{"formula": "α-aluminum oxide", "case": "C at the Al position paired with H at an interstitial site", "xc": "HSE06", "remark": "C_Al–H_i(+2) may not be converged", "Eb for Fermi energy at the valence band edge (positive means attraction) [eV]": 0.32}